Relaxed structures from a DFT study of the etch step (*N)2(*NH)Si(NH2) + HF(g) + NH3(g) → (*N)(*NH)SiF(NH2) + *NH + NH3(g) (HF breaking the Si-N back bond (to *N), with NH3 as the proton's relay) on amorphous Si3N4 with 4.3 NH2 and 4.3 NH per nm²

They can include metastable forms, forms that only their symmetry keeps from distorting, and reference structures, such as a clean host or a free molecule. Many lattices were held, and may come from another functional. Learned potentials proposed many of the starting structures, and made any amorphous part.

A slab (1 F, 29 H, 46 N and 31 Si atoms), relaxed in r2SCAN+rVV10 with the first 39 atoms held:
107
Lattice="10.7284 0 0 0.5929 10.8538 0 0 0 25" pbc="T T F"
H 2.188 4.547 6
H 5.754 2.33 6.18
H 10.494 4.261 6.169
H 3.997 7.335 6.398
H 6.981 8.052 6.418
H 3.483 2.948 6.589
H 6.258 10.457 6.727
H 5.228 4.859 6.786
Si 1.007 4.577 6.898
H 1.956 8.568 7.009
H 10.335 1.802 7.179
N 3.734 6.919 7.282
Si 5.192 1.868 7.478
N 3.711 2.662 7.536
N 8.811 6.255 7.483
H 2.967 10.382 7.474
N 5.474 0.144 7.553
H 8.732 0.884 7.606
H 11.187 8.916 7.608
N 0.959 6.191 7.706
Si 7.428 7.49 7.714
N 8.138 0.096 7.828
Si 4.791 5.75 7.882
Si 2.231 7.385 7.867
N 10.335 8.554 8.019
N 1.193 3.546 8.275
Si 10.277 6.88 8.401
N 3.258 10.443 8.433
Si 10.619 2.415 8.501
N 6.178 6.616 8.522
Si 6.697 0.455 8.707
N 6.376 2.136 8.839
Si 2.889 3.427 8.774
Si 9.291 9.658 8.783
Si 8.696 4.95 8.914
N 7.897 8.588 8.904
N 9.094 3.269 8.985
N 3.942 4.813 9.137
N 2.371 7.853 9.543
Si 2.233 0.79 9.616
N 0.517 1.129 9.56
Si 3.466 9.256 9.634
Si 7.534 3.031 9.792
N 9.796 5.955 9.78
N 7.257 4.734 9.869
N 3.068 2.245 10.011
N 4.958 8.633 10.049
Si 6.627 8.906 10.039
Si 6.422 6.194 10.211
N 7.046 10.536 10.342
N 9.601 10.564 10.328
Si 3.949 5.044 10.839
N 3.333 10.536 10.818
Si 10.507 0.259 10.912
Si 1.953 7.041 11.096
N 7.033 7.578 11.079
N 2.329 5.324 11.295
N 5.017 6.25 11.251
N 8.098 2.556 11.351
Si 10.027 5.742 11.44
Si 8.343 10.405 11.508
N 4.655 3.715 11.6
Si 4.669 7.898 11.64
N 0.903 9.648 11.61
Si 3.636 2.401 11.654
N 11.089 7.044 11.727
N 10.587 4.15 11.818
H 7.351 2.573 12.038
N 2.989 7.956 12.167
N 10.542 1.344 12.284
Si 9.58 2.793 12.255
N 8.89 8.897 12.339
Si 4.198 10.592 12.303
N 4.53 1.144 12.39
H 5.221 3.893 12.423
Si 1.484 4.254 12.412
Si 10.551 8.554 12.383
N 8.723 6.039 12.517
Si 7.875 7.52 12.549
N 2.217 2.689 12.619
N 5.203 9.221 12.647
N 7.28 0.402 12.939
Si 2.028 9.286 12.875
H 8.472 5.295 13.157
Si 1.275 1.365 13.307
N 2.825 10.722 13.382
Si 5.838 1.148 13.484
H 5.255 9.026 13.641
H 7.808 0.026 13.723
N 9.085 3.139 13.9
N 0.73 8.736 13.87
N 6.153 2.728 14.031
N 1.38 4.884 14.032
N 7.004 7.496 14.039
H 1.05 5.844 14.075
H 7.117 3.034 14.184
H 9.718 3.82 14.315
H 9.146 2.316 14.495
H 2.242 4.824 14.562
H 0.787 8.07 14.626
H 6.976 8.354 14.573
F 5.365 0.253 14.746
H 5.5 3.187 14.651
H 7.21 6.727 14.661
N 0.846 1.679 14.939
H 0.831 2.649 15.231
H 1.352 1.117 15.61

A slab (1 F, 29 H, 46 N and 31 Si atoms), relaxed in r2SCAN+rVV10 with the first 39 atoms held:
107
Lattice="10.7284 0 0 0.5929 10.8538 0 0 0 25" pbc="T T F"
H 2.188 4.547 6
H 5.754 2.33 6.18
H 10.494 4.261 6.169
H 3.997 7.335 6.398
H 6.981 8.052 6.418
H 3.483 2.948 6.589
H 6.258 10.457 6.727
H 5.228 4.859 6.786
Si 1.007 4.577 6.898
H 1.956 8.568 7.009
H 10.335 1.802 7.179
N 3.734 6.919 7.282
Si 5.192 1.868 7.478
N 3.711 2.662 7.536
N 8.811 6.255 7.483
H 2.967 10.382 7.474
N 5.474 0.144 7.553
H 8.732 0.884 7.606
H 11.187 8.916 7.608
N 0.959 6.191 7.706
Si 7.428 7.49 7.714
N 8.138 0.096 7.828
Si 4.791 5.75 7.882
Si 2.231 7.385 7.867
N 10.335 8.554 8.019
N 1.193 3.546 8.275
Si 10.277 6.88 8.401
N 3.258 10.443 8.433
Si 10.619 2.415 8.501
N 6.178 6.616 8.522
Si 6.697 0.455 8.707
N 6.376 2.136 8.839
Si 2.889 3.427 8.774
Si 9.291 9.658 8.783
Si 8.696 4.95 8.914
N 7.897 8.588 8.904
N 9.094 3.269 8.985
N 3.942 4.813 9.137
N 2.371 7.853 9.543
Si 2.211 0.78 9.613
N 0.499 1.135 9.569
Si 3.451 9.261 9.637
N 9.771 5.994 9.769
Si 7.534 3.021 9.909
N 7.277 4.733 9.922
N 3.027 2.244 9.99
N 4.943 8.627 10.002
Si 6.593 8.915 9.983
Si 6.41 6.194 10.222
N 7.049 10.522 10.295
N 9.608 10.579 10.318
Si 3.949 5.065 10.826
N 3.305 10.533 10.818
Si 10.494 0.306 10.946
Si 2.002 7.096 11.099
N 6.937 7.634 11.118
N 2.359 5.394 11.284
N 5.015 6.256 11.255
Si 10.087 5.796 11.404
Si 8.348 10.305 11.441
Si 3.559 2.416 11.616
N 8.084 2.589 11.623
N 4.607 3.719 11.585
Si 4.744 7.932 11.64
N 10.698 4.213 11.673
N 0.407 7.092 11.695
N 0.887 9.706 11.663
N 3.034 8.026 12.166
N 4.455 1.157 12.29
N 10.536 1.417 12.309
Si 9.722 2.951 12.295
N 8.903 8.836 12.282
Si 4.161 10.602 12.317
Si 1.544 4.333 12.395
Si 10.568 8.559 12.389
H 4.978 3.919 12.504
N 8.774 6.049 12.47
Si 7.877 7.475 12.531
N 2.188 2.737 12.634
N 5.168 9.247 12.717
N 7.14 0.227 12.832
H 6.113 9.625 12.762
Si 2.026 9.314 12.91
Si 7.375 1.893 13.065
H 8.624 5.305 13.149
H 4.83 1.495 13.171
Si 1.272 1.404 13.337
N 2.809 10.756 13.407
H 6.459 3.933 13.641
H 8.11 10.608 13.648
N 6.256 2.956 13.832
N 9.526 3.662 13.878
N 0.735 8.708 13.889
N 1.499 5.064 13.967
H 1.789 6.032 14.015
N 6.963 7.358 13.973
H 10.234 4.358 14.106
H 6.219 8.007 14.189
F 8.327 1.596 14.381
H 0.8 7.978 14.584
H 9.16 3.212 14.697
H 1.939 4.523 14.701
H 6.23 2.844 14.84
H 7.452 7.063 14.807
N 0.936 1.688 14.99
H 10.809 2.16 15.238
H 1.079 0.879 15.578

A slab (28 H, 46 N and 31 Si atoms), relaxed in r2SCAN+rVV10 with the first 39 atoms held:
105
Lattice="10.7284 0 0 0.5929 10.8538 0 0 0 25" pbc="T T F"
H 2.188 4.547 6
H 5.754 2.33 6.18
H 10.494 4.261 6.169
H 3.997 7.335 6.398
H 6.981 8.052 6.418
H 3.483 2.948 6.589
H 6.258 10.457 6.727
H 5.228 4.859 6.786
Si 1.007 4.577 6.898
H 1.956 8.568 7.009
H 10.335 1.802 7.179
N 3.734 6.919 7.282
Si 5.192 1.868 7.478
N 3.711 2.662 7.536
N 8.811 6.255 7.483
H 2.967 10.382 7.474
N 5.474 0.144 7.553
H 8.732 0.884 7.606
H 11.187 8.916 7.608
N 0.959 6.191 7.706
Si 7.428 7.49 7.714
N 8.138 0.096 7.828
Si 4.791 5.75 7.882
Si 2.231 7.385 7.867
N 10.335 8.554 8.019
N 1.193 3.546 8.275
Si 10.277 6.88 8.401
N 3.258 10.443 8.433
Si 10.619 2.415 8.501
N 6.178 6.616 8.522
Si 6.697 0.455 8.707
N 6.376 2.136 8.839
Si 2.889 3.427 8.774
Si 9.291 9.658 8.783
Si 8.696 4.95 8.914
N 7.897 8.588 8.904
N 9.094 3.269 8.985
N 3.942 4.813 9.137
N 2.371 7.853 9.543
Si 2.262 0.795 9.617
N 0.541 1.136 9.557
Si 3.484 9.262 9.63
Si 7.498 3.028 9.839
N 9.795 5.97 9.783
N 7.276 4.741 9.897
N 3.079 2.26 9.997
N 4.979 8.626 9.996
Si 6.637 8.919 10.037
Si 6.423 6.2 10.215
N 7.103 10.531 10.344
N 9.648 10.52 10.315
Si 3.924 5.09 10.826
N 3.424 10.559 10.811
Si 10.531 0.267 10.898
Si 1.965 7.062 11.102
N 7.031 7.591 11.099
N 5.012 6.282 11.249
N 2.299 5.336 11.283
Si 10.028 5.747 11.439
N 7.793 2.455 11.458
Si 8.428 10.336 11.509
Si 3.653 2.448 11.623
N 4.639 3.787 11.6
Si 4.701 7.944 11.611
N 0.966 9.676 11.609
N 10.508 4.114 11.786
N 11.108 7.046 11.755
N 3.035 7.985 12.143
N 4.738 1.269 12.25
N 10.499 1.357 12.263
Si 9.445 2.758 12.272
Si 4.375 10.705 12.268
Si 1.426 4.235 12.364
Si 10.639 8.571 12.419
N 8.962 8.858 12.368
Si 6.456 1.77 12.545
H 5.114 4 12.475
N 8.737 6.034 12.525
Si 7.916 7.515 12.54
N 2.216 2.7 12.574
N 5.258 9.275 12.587
Si 2.142 9.358 12.839
N 7.386 0.381 12.897
H 8.488 5.294 13.171
Si 1.278 1.387 13.264
N 2.94 10.817 13.325
H 5.782 9.127 13.444
H 7.897 10.68 13.737
N 6.229 2.897 13.818
N 9.086 3.188 13.922
N 0.863 8.79 13.87
N 1.298 4.842 13.995
N 7.026 7.641 14.029
H 0.949 5.793 14.055
H 7.068 3.32 14.204
H 6.339 6.916 14.207
H 9.844 3.756 14.295
H 8.978 2.383 14.532
H 5.521 2.691 14.508
H 2.159 4.784 14.527
H 0.967 8.123 14.621
H 7.625 7.713 14.844
N 0.852 1.652 14.906
H 0.734 2.608 15.211
H 1.441 1.146 15.553

A slab (1 F, 32 H, 47 N and 31 Si atoms), relaxed in r2SCAN+rVV10 with the first 39 atoms held:
111
Lattice="10.7284 0 0 0.5929 10.8538 0 0 0 25" pbc="T T F"
H 2.188 4.547 6
H 5.754 2.33 6.18
H 10.494 4.261 6.169
H 3.997 7.335 6.398
H 6.981 8.052 6.418
H 3.483 2.948 6.589
H 6.258 10.457 6.727
H 5.228 4.859 6.786
Si 1.007 4.577 6.898
H 1.956 8.568 7.009
H 10.335 1.802 7.179
N 3.734 6.919 7.282
Si 5.192 1.868 7.478
N 3.711 2.662 7.536
N 8.811 6.255 7.483
H 2.967 10.382 7.474
N 5.474 0.144 7.553
H 8.732 0.884 7.606
H 11.187 8.916 7.608
N 0.959 6.191 7.706
Si 7.428 7.49 7.714
N 8.138 0.096 7.828
Si 4.791 5.75 7.882
Si 2.231 7.385 7.867
N 10.335 8.554 8.019
N 1.193 3.546 8.275
Si 10.277 6.88 8.401
N 3.258 10.443 8.433
Si 10.619 2.415 8.501
N 6.178 6.616 8.522
Si 6.697 0.455 8.707
N 6.376 2.136 8.839
Si 2.889 3.427 8.774
Si 9.291 9.658 8.783
Si 8.696 4.95 8.914
N 7.897 8.588 8.904
N 9.094 3.269 8.985
N 3.942 4.813 9.137
N 2.371 7.853 9.543
Si 2.257 0.795 9.612
N 0.537 1.137 9.559
Si 3.486 9.258 9.631
Si 7.498 3.03 9.836
N 9.801 5.966 9.783
N 7.273 4.74 9.887
N 3.073 2.259 9.997
N 4.981 8.636 10.017
Si 6.643 8.915 10.042
Si 6.428 6.202 10.219
N 7.099 10.532 10.342
N 9.64 10.528 10.317
Si 3.925 5.093 10.823
N 3.411 10.559 10.809
Si 10.524 0.266 10.896
Si 1.963 7.063 11.107
N 7.032 7.592 11.102
N 5.013 6.279 11.245
N 2.3 5.338 11.285
Si 10.017 5.749 11.44
N 7.798 2.461 11.456
Si 8.418 10.341 11.516
Si 3.66 2.452 11.616
N 4.644 3.789 11.59
Si 4.725 7.936 11.63
N 0.958 9.672 11.598
N 10.51 4.116 11.808
N 11.104 7.047 11.769
N 3.042 7.984 12.146
N 4.738 1.27 12.242
Si 4.386 10.703 12.24
N 10.502 1.354 12.271
Si 9.439 2.761 12.276
Si 1.431 4.245 12.369
Si 10.62 8.577 12.419
N 8.945 8.859 12.361
Si 6.46 1.773 12.54
H 5.116 3.999 12.469
N 8.694 6.004 12.487
N 2.232 2.712 12.581
Si 7.905 7.504 12.57
N 5.272 9.283 12.597
Si 2.138 9.351 12.816
N 7.388 0.393 12.905
Si 1.292 1.409 13.246
H 8.595 5.335 13.243
N 2.941 10.813 13.314
H 5.643 9.2 13.536
H 7.771 10.687 13.726
N 6.205 2.914 13.8
N 9.051 3.192 13.92
N 0.857 8.815 13.869
N 1.319 4.849 14.006
H 0.915 5.779 14.066
N 7.107 7.515 14.073
H 7.029 3.375 14.171
H 9.841 3.67 14.347
H 8.801 2.402 14.506
H 5.536 2.658 14.512
H 2.21 4.865 14.494
H 6.739 6.67 14.478
H 0.944 8.133 14.61
H 7.003 8.323 14.674
N 1.011 1.783 14.904
H 0.867 2.77 15.089
H 3.63 10.836 15.128
F 6.438 10.114 15.28
H 0.312 1.229 15.384
H 5.462 10.474 15.627
N 3.637 0.006 15.974
H 3.563 0.95 16.339
H 3.826 10.238 16.666

A slab (28 H, 46 N and 31 Si atoms), relaxed in r2SCAN+rVV10 with the first 39 atoms held:
105
Lattice="10.7284 0 0 0.5929 10.8538 0 0 0 25" pbc="T T F"
H 2.188 4.547 6
H 5.754 2.33 6.18
H 10.494 4.261 6.169
H 3.997 7.335 6.398
H 6.981 8.052 6.418
H 3.483 2.948 6.589
H 6.258 10.457 6.727
H 5.228 4.859 6.786
Si 1.007 4.577 6.898
H 1.956 8.568 7.009
H 10.335 1.802 7.179
N 3.734 6.919 7.282
Si 5.192 1.868 7.478
N 3.711 2.662 7.536
N 8.811 6.255 7.483
H 2.967 10.382 7.474
N 5.474 0.144 7.553
H 8.732 0.884 7.606
H 11.187 8.916 7.608
N 0.959 6.191 7.706
Si 7.428 7.49 7.714
N 8.138 0.096 7.828
Si 4.791 5.75 7.882
Si 2.231 7.385 7.867
N 10.335 8.554 8.019
N 1.193 3.546 8.275
Si 10.277 6.88 8.401
N 3.258 10.443 8.433
Si 10.619 2.415 8.501
N 6.178 6.616 8.522
Si 6.697 0.455 8.707
N 6.376 2.136 8.839
Si 2.889 3.427 8.774
Si 9.291 9.658 8.783
Si 8.696 4.95 8.914
N 7.897 8.588 8.904
N 9.094 3.269 8.985
N 3.942 4.813 9.137
N 2.371 7.853 9.543
Si 2.262 0.795 9.617
N 0.54 1.138 9.561
Si 3.485 9.262 9.628
Si 7.499 3.027 9.839
N 9.796 5.97 9.784
N 7.276 4.74 9.897
N 3.079 2.26 9.997
N 4.979 8.624 9.996
Si 6.638 8.917 10.038
Si 6.423 6.199 10.215
N 7.102 10.531 10.343
N 9.647 10.525 10.316
Si 3.924 5.091 10.826
N 3.427 10.558 10.808
Si 10.531 0.269 10.904
Si 1.964 7.062 11.103
N 7.036 7.588 11.096
N 5.012 6.283 11.25
N 2.299 5.338 11.283
Si 10.028 5.746 11.44
N 7.796 2.45 11.457
Si 8.426 10.339 11.508
Si 3.657 2.449 11.621
N 4.644 3.788 11.594
Si 4.698 7.944 11.611
N 0.963 9.672 11.603
N 10.51 4.111 11.786
N 11.108 7.045 11.761
N 3.033 7.985 12.145
N 4.739 1.268 12.246
N 10.505 1.353 12.277
Si 9.449 2.756 12.273
Si 4.375 10.703 12.266
Si 1.428 4.238 12.367
Si 10.635 8.572 12.418
N 8.958 8.86 12.369
Si 6.454 1.771 12.543
H 5.114 4 12.472
N 8.737 6.033 12.524
Si 7.915 7.512 12.54
N 2.224 2.708 12.576
N 5.264 9.275 12.583
Si 2.14 9.36 12.832
N 7.388 0.385 12.901
H 8.503 5.295 13.179
Si 1.306 1.399 13.274
N 2.94 10.813 13.314
H 5.755 9.117 13.457
H 7.854 10.661 13.721
N 6.219 2.898 13.813
N 9.065 3.219 13.911
N 0.857 8.804 13.872
N 1.297 4.839 13.998
N 7.022 7.632 14.029
H 0.985 5.802 14.067
H 7.039 3.361 14.189
H 6.352 6.891 14.21
H 9.84 3.752 14.299
H 8.874 2.437 14.529
H 5.503 2.704 14.498
H 2.139 4.728 14.553
H 0.968 8.127 14.614
H 7.617 7.723 14.844
N 1.022 1.746 14.922
H 0.668 2.652 15.189
H 0.658 1.006 15.506

A slab (1 F, 32 H, 47 N and 31 Si atoms), relaxed in r2SCAN+rVV10 with the first 39 atoms held:
111
Lattice="10.7284 0 0 0.5929 10.8538 0 0 0 25" pbc="T T F"
H 2.188 4.547 6
H 5.754 2.33 6.18
H 10.494 4.261 6.169
H 3.997 7.335 6.398
H 6.981 8.052 6.418
H 3.483 2.948 6.589
H 6.258 10.457 6.727
H 5.228 4.859 6.786
Si 1.007 4.577 6.898
H 1.956 8.568 7.009
H 10.335 1.802 7.179
N 3.734 6.919 7.282
Si 5.192 1.868 7.478
N 3.711 2.662 7.536
N 8.811 6.255 7.483
H 2.967 10.382 7.474
N 5.474 0.144 7.553
H 8.732 0.884 7.606
H 11.187 8.916 7.608
N 0.959 6.191 7.706
Si 7.428 7.49 7.714
N 8.138 0.096 7.828
Si 4.791 5.75 7.882
Si 2.231 7.385 7.867
N 10.335 8.554 8.019
N 1.193 3.546 8.275
Si 10.277 6.88 8.401
N 3.258 10.443 8.433
Si 10.619 2.415 8.501
N 6.178 6.616 8.522
Si 6.697 0.455 8.707
N 6.376 2.136 8.839
Si 2.889 3.427 8.774
Si 9.291 9.658 8.783
Si 8.696 4.95 8.914
N 7.897 8.588 8.904
N 9.094 3.269 8.985
N 3.942 4.813 9.137
N 2.371 7.853 9.543
Si 2.258 0.792 9.619
N 0.536 1.143 9.574
Si 3.488 9.26 9.634
Si 7.497 3.031 9.837
N 9.798 5.967 9.779
N 7.274 4.742 9.888
N 3.079 2.255 9.99
N 4.981 8.633 10.018
Si 6.642 8.913 10.041
Si 6.429 6.204 10.219
N 7.096 10.53 10.336
N 9.639 10.529 10.321
Si 3.931 5.087 10.825
N 3.411 10.556 10.817
Si 10.516 0.277 10.908
Si 1.975 7.054 11.1
N 7.037 7.592 11.103
N 5.014 6.279 11.245
N 2.305 5.332 11.285
Si 10.017 5.745 11.432
N 7.796 2.469 11.462
Si 8.409 10.338 11.513
Si 3.658 2.445 11.611
N 4.644 3.782 11.591
Si 4.726 7.937 11.634
N 0.949 9.688 11.626
N 0.383 7.039 11.745
N 10.51 4.113 11.787
N 3.039 7.982 12.145
N 4.733 1.267 12.243
N 10.477 1.358 12.299
Si 9.431 2.779 12.276
Si 4.375 10.703 12.269
Si 1.428 4.232 12.358
Si 10.624 8.554 12.392
N 8.953 8.859 12.365
Si 6.451 1.774 12.537
H 5.105 3.989 12.477
N 8.709 6.012 12.493
N 2.218 2.697 12.559
Si 7.901 7.504 12.578
N 5.269 9.281 12.606
Si 2.144 9.349 12.826
N 7.362 0.383 12.899
H 8.588 5.324 13.228
Si 1.29 1.394 13.257
N 2.93 10.812 13.328
H 5.627 9.128 13.543
H 7.683 10.658 13.708
N 6.204 2.911 13.8
N 9.072 3.26 13.913
N 0.864 8.743 13.872
N 1.29 4.814 13.999
H 7.005 3.428 14.141
H 0.869 5.733 14.08
N 7.064 7.555 14.056
H 9.158 0.373 14.323
H 9.873 3.735 14.324
H 5.56 2.649 14.533
H 2.162 4.815 14.518
H 6.792 6.706 14.526
H 1.032 7.96 14.494
H 8.75 2.548 14.557
H 7.206 8.349 14.693
N 0.899 1.679 14.92
H 10.474 9.897 14.907
H 0.775 2.659 15.155
N 9.81 10.651 15.169
F 7.477 9.954 15.334
H 8.738 10.283 15.369
H 1.631 1.3 15.512
H 9.656 0.368 15.885

A slab (28 H, 46 N and 31 Si atoms), relaxed in r2SCAN+rVV10 with the first 39 atoms held:
105
Lattice="10.7284 0 0 0.5929 10.8538 0 0 0 25" pbc="T T F"
H 2.188 4.547 6
H 5.754 2.33 6.18
H 10.494 4.261 6.169
H 3.997 7.335 6.398
H 6.981 8.052 6.418
H 3.483 2.948 6.589
H 6.258 10.457 6.727
H 5.228 4.859 6.786
Si 1.007 4.577 6.898
H 1.956 8.568 7.009
H 10.335 1.802 7.179
N 3.734 6.919 7.282
Si 5.192 1.868 7.478
N 3.711 2.662 7.536
N 8.811 6.255 7.483
H 2.967 10.382 7.474
N 5.474 0.144 7.553
H 8.732 0.884 7.606
H 11.187 8.916 7.608
N 0.959 6.191 7.706
Si 7.428 7.49 7.714
N 8.138 0.096 7.828
Si 4.791 5.75 7.882
Si 2.231 7.385 7.867
N 10.335 8.554 8.019
N 1.193 3.546 8.275
Si 10.277 6.88 8.401
N 3.258 10.443 8.433
Si 10.619 2.415 8.501
N 6.178 6.616 8.522
Si 6.697 0.455 8.707
N 6.376 2.136 8.839
Si 2.889 3.427 8.774
Si 9.291 9.658 8.783
Si 8.696 4.95 8.914
N 7.897 8.588 8.904
N 9.094 3.269 8.985
N 3.942 4.813 9.137
N 2.371 7.853 9.543
Si 2.257 0.796 9.613
N 0.537 1.141 9.562
Si 3.473 9.263 9.64
Si 7.494 3.031 9.846
N 9.789 5.978 9.784
N 7.279 4.751 9.906
N 3.077 2.261 9.994
N 4.975 8.641 9.988
Si 6.623 8.931 10.008
Si 6.405 6.204 10.217
N 7.103 10.533 10.341
N 9.653 10.52 10.302
Si 3.924 5.076 10.826
N 3.398 10.565 10.814
Si 10.53 0.263 10.899
Si 2.002 7.067 11.113
N 6.939 7.64 11.145
N 4.995 6.275 11.227
N 2.309 5.333 11.294
Si 10.042 5.755 11.439
N 7.783 2.456 11.467
Si 8.436 10.294 11.485
Si 3.646 2.44 11.622
N 4.643 3.773 11.604
Si 4.781 7.949 11.629
N 0.96 9.67 11.61
N 10.506 4.113 11.775
N 0.41 7.036 11.753
N 3.078 8.014 12.141
N 4.72 1.247 12.239
N 10.473 1.351 12.27
Si 9.438 2.767 12.268
N 8.97 8.815 12.306
Si 4.325 10.701 12.285
Si 1.423 4.234 12.365
Si 10.642 8.55 12.406
Si 6.436 1.736 12.536
H 5.103 4.003 12.483
N 8.761 6.048 12.538
N 2.206 2.693 12.57
Si 7.893 7.497 12.563
N 5.223 9.286 12.692
Si 2.131 9.347 12.847
H 6.188 9.58 12.835
N 7.268 0.266 12.861
H 8.395 5.256 13.056
Si 1.258 1.391 13.27
N 2.904 10.818 13.336
H 7.65 0.024 13.765
N 6.245 2.814 13.842
N 9.076 3.22 13.911
N 0.847 8.776 13.867
N 1.281 4.832 13.997
N 6.971 7.424 13.997
H 0.901 5.772 14.057
H 7.05 3.319 14.193
H 6.221 8.058 14.227
H 9.836 3.793 14.273
H 8.969 2.435 14.547
H 5.518 2.651 14.522
H 2.149 4.81 14.522
H 0.947 8.109 14.619
H 7.408 7.033 14.818
N 0.83 1.682 14.906
H 0.77 2.648 15.202
H 1.373 1.144 15.566

A slab (1 F, 32 H, 47 N and 31 Si atoms), relaxed in r2SCAN+rVV10 with the first 39 atoms held:
111
Lattice="10.7284 0 0 0.5929 10.8538 0 0 0 25" pbc="T T F"
H 2.188 4.547 6
H 5.754 2.33 6.18
H 10.494 4.261 6.169
H 3.997 7.335 6.398
H 6.981 8.052 6.418
H 3.483 2.948 6.589
H 6.258 10.457 6.727
H 5.228 4.859 6.786
Si 1.007 4.577 6.898
H 1.956 8.568 7.009
H 10.335 1.802 7.179
N 3.734 6.919 7.282
Si 5.192 1.868 7.478
N 3.711 2.662 7.536
N 8.811 6.255 7.483
H 2.967 10.382 7.474
N 5.474 0.144 7.553
H 8.732 0.884 7.606
H 11.187 8.916 7.608
N 0.959 6.191 7.706
Si 7.428 7.49 7.714
N 8.138 0.096 7.828
Si 4.791 5.75 7.882
Si 2.231 7.385 7.867
N 10.335 8.554 8.019
N 1.193 3.546 8.275
Si 10.277 6.88 8.401
N 3.258 10.443 8.433
Si 10.619 2.415 8.501
N 6.178 6.616 8.522
Si 6.697 0.455 8.707
N 6.376 2.136 8.839
Si 2.889 3.427 8.774
Si 9.291 9.658 8.783
Si 8.696 4.95 8.914
N 7.897 8.588 8.904
N 9.094 3.269 8.985
N 3.942 4.813 9.137
N 2.371 7.853 9.543
Si 2.26 0.796 9.61
N 0.54 1.143 9.561
Si 3.473 9.261 9.637
Si 7.489 3.04 9.842
N 9.803 5.955 9.793
N 7.271 4.752 9.887
N 3.078 2.26 9.992
N 4.972 8.641 9.983
Si 6.62 8.938 10.004
Si 6.409 6.208 10.222
N 7.097 10.54 10.33
N 9.643 10.539 10.295
Si 3.921 5.08 10.824
N 3.395 10.562 10.81
Si 10.529 0.251 10.88
Si 1.996 7.07 11.106
N 6.924 7.655 11.147
N 4.997 6.272 11.231
N 2.301 5.337 11.282
N 7.785 2.495 11.479
Si 10.026 5.751 11.467
Si 8.423 10.325 11.487
Si 3.648 2.439 11.616
N 4.64 3.776 11.604
Si 4.795 7.947 11.627
N 0.962 9.665 11.591
N 0.405 7.041 11.747
N 10.501 4.11 11.892
N 3.078 8.01 12.139
N 4.714 1.245 12.228
Si 9.43 2.74 12.232
N 10.474 1.331 12.264
N 8.964 8.844 12.283
Si 4.332 10.697 12.273
Si 1.467 4.27 12.412
Si 10.629 8.555 12.382
H 5.055 4.025 12.497
N 8.706 6.05 12.489
Si 6.418 1.751 12.559
N 2.206 2.69 12.562
Si 7.893 7.523 12.566
N 5.221 9.285 12.692
Si 2.133 9.345 12.829
N 7.277 0.306 12.857
H 6.182 9.571 12.871
Si 1.274 1.39 13.205
H 8.519 5.463 13.311
N 2.903 10.819 13.317
H 7.595 0.002 13.792
N 6.193 2.775 13.894
N 0.835 8.795 13.86
N 9.058 2.887 13.999
N 1.622 5.013 13.952
H 1.645 6.023 13.965
N 7.113 7.532 14.083
H 6.71 3.605 14.19
H 8.462 2.117 14.314
H 6.243 8.01 14.263
H 5.335 2.664 14.414
H 8.561 3.815 14.374
H 9.968 2.756 14.487
H 7.179 6.64 14.578
H 0.931 8.093 14.582
H 1.098 4.659 14.74
N 0.812 1.865 14.819
F 7.825 4.865 14.788
H 9.89 9.787 15.088
H 8.386 9.174 15.186
H 1.614 2.193 15.349
N 8.932 10.024 15.344
H 0.386 1.111 15.352
H 8.908 10.218 16.339

A slab (28 H, 46 N and 31 Si atoms), relaxed in r2SCAN+rVV10 with the first 39 atoms held:
105
Lattice="10.7284 0 0 0.5929 10.8538 0 0 0 25" pbc="T T F"
H 2.188 4.547 6
H 5.754 2.33 6.18
H 10.494 4.261 6.169
H 3.997 7.335 6.398
H 6.981 8.052 6.418
H 3.483 2.948 6.589
H 6.258 10.457 6.727
H 5.228 4.859 6.786
Si 1.007 4.577 6.898
H 1.956 8.568 7.009
H 10.335 1.802 7.179
N 3.734 6.919 7.282
Si 5.192 1.868 7.478
N 3.711 2.662 7.536
N 8.811 6.255 7.483
H 2.967 10.382 7.474
N 5.474 0.144 7.553
H 8.732 0.884 7.606
H 11.187 8.916 7.608
N 0.959 6.191 7.706
Si 7.428 7.49 7.714
N 8.138 0.096 7.828
Si 4.791 5.75 7.882
Si 2.231 7.385 7.867
N 10.335 8.554 8.019
N 1.193 3.546 8.275
Si 10.277 6.88 8.401
N 3.258 10.443 8.433
Si 10.619 2.415 8.501
N 6.178 6.616 8.522
Si 6.697 0.455 8.707
N 6.376 2.136 8.839
Si 2.889 3.427 8.774
Si 9.291 9.658 8.783
Si 8.696 4.95 8.914
N 7.897 8.588 8.904
N 9.094 3.269 8.985
N 3.942 4.813 9.137
N 2.371 7.853 9.543
Si 2.254 0.795 9.613
N 0.534 1.143 9.568
Si 3.474 9.262 9.638
Si 7.491 3.034 9.842
N 9.797 5.969 9.789
N 7.275 4.75 9.898
N 3.076 2.26 9.993
N 4.975 8.639 9.99
Si 6.624 8.928 10.009
Si 6.405 6.203 10.219
N 7.1 10.532 10.34
N 9.647 10.519 10.303
Si 3.916 5.085 10.822
N 3.396 10.563 10.811
Si 10.52 0.265 10.9
Si 1.998 7.075 11.111
N 6.946 7.637 11.143
N 4.995 6.276 11.23
N 2.299 5.344 11.273
Si 10.055 5.749 11.45
N 7.771 2.463 11.464
Si 8.43 10.295 11.488
Si 3.641 2.438 11.619
N 4.632 3.78 11.611
Si 4.775 7.949 11.631
N 0.957 9.678 11.613
N 10.53 4.109 11.814
N 0.411 7.047 11.755
N 3.074 8.022 12.14
N 4.719 1.245 12.223
N 10.448 1.349 12.278
Si 9.421 2.785 12.271
N 8.963 8.821 12.316
Si 4.326 10.7 12.277
Si 1.464 4.26 12.394
Si 10.637 8.556 12.409
Si 6.425 1.742 12.528
H 5.019 4.055 12.506
N 8.758 6.039 12.526
N 2.208 2.685 12.572
Si 7.895 7.486 12.563
N 5.221 9.285 12.693
Si 2.131 9.358 12.848
H 6.186 9.573 12.84
N 7.267 0.282 12.857
H 8.52 5.269 13.148
Si 1.243 1.401 13.228
N 2.905 10.834 13.326
H 7.588 0.003 13.772
N 6.222 2.739 13.904
N 8.983 3.258 13.883
N 0.842 8.798 13.874
N 1.607 4.974 13.952
N 6.974 7.413 13.998
H 6.782 3.559 14.082
H 1.319 5.938 14.053
H 6.213 8.034 14.229
H 8.43 2.597 14.419
H 5.321 2.759 14.357
H 9.824 3.455 14.419
H 0.94 8.133 14.628
H 1.325 4.415 14.746
N 0.759 1.86 14.826
H 7.407 7.017 14.818
H 10.713 1.313 15.188
H 1.521 1.79 15.493
